Q: What does RPBE give for HfOsP (P-62m) (remark: not checked against measurements; the lattice has imaginary phonons at 295 K in one or more functionals)?
A: The Fermi surface area summed over both spins is 19.1 Å⁻², the mean Fermi velocity is 3.25 ×10⁵ m/s and the density of states at the Fermi level is 0.720 states/(eV atom).

Task: estimate the HSE06+rVV10 on r2SCAN+rVV10 geometries result for Cd single atom on pristine GaS monolayer, free-standing (remark: the same calculation in r2SCAN+rVV10 missed its lab check).
Answer: binding energy (at its deepest site, against the free atom, positive if bound) 0.16 eV and energy relative to the free atom (at the transition state for passing through) 2.54 eV

Task: estimate the DD-r2SCAN + one-dimensional multiphonon theory with HSE06 coupling result for V(Ti) in anatase TiO2 (#141) (net spin 1 μB at charge -1 and 0 μB at charge -2, in a metastable form at charge -1) (remark: one charge is never the lowest (negative U); the carrier changes its orbital on the way; the host also self-traps holes; from an extrapolated curve; near or past the s-wave limit, so it only shows fast capture; such values missed their lab check badly, and real capture can be far faster).
Answer: direct multiphonon capture cross-section at 300 K (hole capture at charge -2) 9.1e-14 cm²

Q: What does RPBE//r2SCAN+rVV10 give for the reaction SiH4(g) + H* → SiH3* + H2(g) (exchange with a surface group; the molecule's Si atom gives one of its own H atoms to the leaving group, and takes the surface's) at a surface N adatom on H-passivated InN(0001) (2×2) surface with N adatoms (1.30 nm² cell) (remark: not checked against measurements; a higher saddle may lie on the way)?
A: The activation barrier (from an intermediate) is 3.26 eV, the transition-state energy (relative to the separated reactants) is 2.43 eV and the reverse barrier (from the adsorbed products) is 2.30 eV.

Task: estimate the HSE06 at r2SCAN's lattice result for a nearest-neighbor Al(Ga)–N(i) pair in wurtzite GaN (#186) (charge +1, Cs symmetry).
Answer: bond length N-N (at the defect) 1.258 Å and mean distance from Al to 4 N neighbours (for the defect's Al) 1.871 Å

Q: What does r2SCAN on r2SCAN+rVV10 geometries give for a C atom (bonded to 3 H and C; one of 2 alike) of intact adsorbed acetylacetone (enol) on bare 4H-SiC(11-20) (coverage 0.93 per nm²) (remark: at best metastable, as a reacted form is lower)?
A: The Bader charge of C (ground state) is 0.01 e, the Bader charge of C (with the core hole, counting its charge) is -1.11 e, the adsorbate's gain of Bader electrons with the core hole (which overstates the charge transfer) is 0.33 and the range of the initial-state C 1s shifts over the like atoms (highest less lowest) is 0.17 eV.

Task: estimate the ωB97M-V//r2SCAN+rVV10 result for the reaction Hf* + 4 F* + DME(g) → Hf vacancy + HfF4(DME)(g) (DME = 1,2-dimethoxyethane) at a top Hf atom (originally bonded to 6 F) on (100) facet of HfF4 (1.52 nm² cell) (remark: not checked against measurements).
Answer: overall reaction energy per atom removed 2.16 eV

Q: What does DD-r2SCAN give for Ir(Ge) in rutile GeO2 (net spin 1 μB at charge 0 and 0 μB at charge -1)?
A: The mass-weighted displacement ΔQ between the charge states (0/-1) is 0.81 amu^½ Å and the largest displacement of an atom between the charge states (0/-1) is 0.06 Å.

Q: What does HSE06 on r2SCAN geometries give for the O atom (of those within 4 Å) whose 1s level changes most at an O vacancy holding one H (charge -1; with two electrons trapped on metals) in amorphous indium-zinc oxide (1:5 In:Zn) (remark: such values missed their lab check; a learned potential made the glass; most sites may ionize in a larger cell; some sites include a lasting rearrangement of the glass; most sites are probably less stable than at charge +1)?
A: The size of the quadrupole coupling C_Q of ¹⁷O (mean over the 6 sites where it's bonded to 4 Zn) is 2.74 MHz.

Task: estimate the r2SCAN with a full core hole result for an O atom (neighbours Ga at 1.85 Å (which has 4 O), In at 2.06 Å (5 O), In at 2.13 Å (6 O)) in amorphous InGaZnO4 (defect-free, quenched sample 5, 1 eV broadening, energy scale calibrated to ZnO's measured peak) (remark: not checked against measurements; a learned potential made the glass).
Answer: peak cross-section of the O K-edge absorption (1st of 2 peaks) 1.02 Mb and peak cross-section of the O K-edge absorption (2nd of 2 peaks) 0.79 Mb

Task: estimate the r2SCAN+rVV10 result for a freestanding (-111)-oriented monoclinic HfO2 (P21/c) thin film with a thickness of 6 cation layers (bare, doped with 2 Lu for Hf and 1 O vacancy per 44 Å² cell, dopants in the second cation layer) (remark: not checked against measurements; includes a move of the O vacancy to the surface).
Answer: mean change on doping in the bond vectors of cation layer 1 (counted from the face near the dopants) 0.82 Å, mean change on doping in the bond vectors of cation layer 2 (counted from the face near the dopants) 0.37 Å, mean change on doping in the bond vectors of cation layer 3 (counted from the face near the dopants) 0.15 Å, mean change on doping in the bond vectors of cation layer 4 (counted from the face near the dopants) 0.08 Å, mean change on doping in the bond vectors of cation layer 5 (counted from the face near the dopants) 0.04 Å and mean change on doping in the bond vectors of cation layer 6 (counted from the face near the dopants) 0.03 Å

Task: estimate the rev-vdW-DF2 result for the band of the Si-O stretch of OH bonded to Si (mixed with the motion of the slab's own bonds; the 3rd highest in wavenumber of 3 such; one mode per cell) at the reacting site after the step O-H* + HfCl4 → O-HfCl3* + HCl on hydroxylated α-quartz SiO2(10-10) with 7.6 vicinal Si–OH per nm² (1.3 nm² cell) (remark: not checked against measurements; the product may have lower forms).
Answer: infrared intensity (per cell, field normal to the surface) 5.8 km/mol

Task: estimate the r2SCAN on r2SCAN+rVV10 geometries result for a Si atom (in C3H9Si; bonded to 3 C, and to N of the surface) of the adsorbed product of the step N-H* + SiMe3(NMe2) → N-SiMe3* + HNMe2 on θ-TaN(0001), with a full layer of NH in the places of the next N (coverage 1.12 per nm²) (remark: an idealized termination; the program warned about the relaxation's electronic state; the product may have lower forms; the hole is probably overscreened in this small cell).
Answer: Bader charge of Si (with the core hole, counting its charge) 2.18 e and adsorbate's gain of Bader electrons with the core hole (which overstates the charge transfer) 0.57

Q: What does PBE0-D3(BJ)//ωB97X-D3(BJ) give for the reactant complex of the gas-phase ligand exchange Zr(CH3)3Cl + Al(CH3)3 → Zr(CH3)4 + Al(CH3)2Cl (singlet) (remark: not checked against measurements)?
A: The enthalpy at 298 K relative to the separated reactants is -75.5 kJ/mol.

Task: estimate the PBEsol on r2SCAN+rVV10 geometries result for a shorted capacitor of wurtzite Al0.67Sc0.33N (0001) between Ti-ended TiN(111) electrodes (8 cation planes thick, ordered alloy with zigzag chains of the rarer cation, rock-salt TiN strained to fit the film, abrupt single-domain model, with 1/3 H added for each outermost cation at its top interface, polarized away from the top interface) (remark: the same calculation in HSE06 missed its lab check; the electrode is strained by up to 5.6%).
Answer: electron barrier (interface that the polarization points away from) 0.59 eV, electron barrier (interface that the polarization points toward) 1.52 eV, hole barrier (interface that the polarization points away from) 2.35 eV and hole barrier (interface that the polarization points toward) 1.42 eV

Task: estimate the optB88-vdW//rev-vdW-DF2 result for Al(CH3)Cp adsorbed on Al/Cu-terminated θ-CuAl2(101) (remark: the same calculation in rev-vdW-DF2 missed its lab check).
Answer: formation energy (against Al(s), CH4(g) and H2(g)) 5.30 eV

Task: estimate the r2SCAN meta-GGA result for an O vacancy holding one H (charge -1; with two electrons trapped on metals) in amorphous indium-gallium oxide (2:1 In:Ga) (remark: not checked against measurements; a learned potential made the glass; without the cell's charged background, about 0.2 eV higher per unit of positive charge; with the core hole its sign may differ; most sites may ionize in a larger cell; some sites aren't minima in HSE06; some sites include a lasting rearrangement of the glass; most sites are probably less stable than at charge +1).
Answer: initial-state O 1s binding-energy shift (averaged over the O within 4 Å of the defect, relative to the same atoms without it, mean over 23 sites) -0.04 eV, initial-state O 1s binding-energy shift (averaged over the O within 4 Å of the defect, relative to the same atoms without it, lowest of 23 sites) -0.28 eV and initial-state O 1s binding-energy shift (averaged over the O within 4 Å of the defect, relative to the same atoms without it, highest of 23 sites) 0.23 eV

Q: What does r2SCAN+rVV10 give for the reaction Si-H* + Ti(NMe2)4 → Si-Ti(NMe2)3* + HNMe2 (ligand exchange on a hydrogen-ended surface) on Si(110) with all top-layer Si atoms singly H-terminated (1.25 nm² cell)?
A: The length of the new Ti-Si bond in the product is 2.71 Å.

Q: What does HSE06 on r2SCAN+rVV10 geometries give for a free-standing (001) slab of polar orthorhombic (Pca21) Hf0.5Zr0.5O2 with 6 cation layers (polar axis c, Hf and Zr in alternate planes, with 1 HF taken up on each face per 26 Å² cell, faces named by its polarization as cut) (remark: not checked against measurements; the film left that phase as it relaxed, and what it became depends on the search; sensitive to the arrangement of H; the k-mesh can miss a band edge)?
A: The electron affinity (polarization's positive face) is 2.58 eV and the electron affinity (polarization's negative face) is 2.96 eV.

Task: estimate the rev-vdW-DF2 with HSE06 band edges result for Pt(i) in cubic aluminum antimonide AlSb (#216) (with the pure elements as reservoirs) (remark: a lower state may be missing; not checked against measurements).
Answer: formation energy with Fermi level in mid gap 0.68 eV and most stable charge with Fermi level in mid gap 0.00 e

Q: What does r2SCAN meta-GGA give for Li(i) in zinc-blende GaAs (#216) (charge +1, Td symmetry)?
A: The mean distance from Li to 4 As neighbours (for the defect's Li, 64-site cell, one k-point) is 2.500 Å and the net spin moment is 0 μB.

Q: What does r2SCAN+rVV10 give for a neutral Pb atom on Ge's site in clean Ge(111)-2×2 with adatoms (1.66 nm² cell) (remark: this method missed its lab check)?
A: The segregation energy from the sixth atomic layer to an adatom's place (negative if favourable) is -1.36 eV, the segregation energy from the sixth atomic layer to the top atomic layer (a site that bears an adatom) (negative if favourable) is -0.66 eV, the segregation energy from the sixth atomic layer to the top atomic layer (a threefold site) (negative if favourable) is -0.88 eV, the segregation energy from the sixth atomic layer to the second atomic layer (negative if favourable) is -0.47 eV and the segregation energy from the sixth atomic layer to the third atomic layer (negative if favourable) is -0.23 eV.

Q: What does harmonic transition-state theory on optB88-vdW//rev-vdW-DF2 give for the reaction AlH3(N(CH3)3)* → AlH2(N(CH3)3)* + H* on Ir(111) precovered with 1.9 hfac per nm² (1.61 nm² cell, hfac: hexafluoroacetylacetonate) (remark: the same calculation in rev-vdW-DF2 missed its lab check on clean surfaces' barriers; may be too fast, as any rise to the separated fragments isn't counted)?
A: The log10 of the reaction probability per collision from the gas (300 °C, if the layer doesn't block it) is 0.0.

Q: What does HSE06 hybrid DFT give for a nearest-neighbor V(Se)–H(i) pair in zinc-blende ZnSe (in its lowest form at each charge) (remark: not checked against measurements)?
A: The change in formation energy at a hydrostatic volume change of -1.5% (charge -1, Fermi level at the valence band top) is -108 meV, the change in formation energy at a hydrostatic volume change of +1.5% (charge -1, Fermi level at the valence band top) is 90 meV, the change in formation energy at -2% biaxial strain in the (001) plane in the most favourable orientation (charge -1, Fermi level at the valence band top) is -408 meV, the change in formation energy at +2% biaxial strain in the (001) plane in the most favourable orientation (charge -1, Fermi level at the valence band top) is -93 meV, the change in formation energy at -1% strain under uniaxial stress along [110] in the most favourable orientation (charge -1, Fermi level at the valence band top) is -129 meV and the change in formation energy at +1% strain under uniaxial stress along [110] in the most favourable orientation (charge -1, Fermi level at the valence band top) is -29 meV.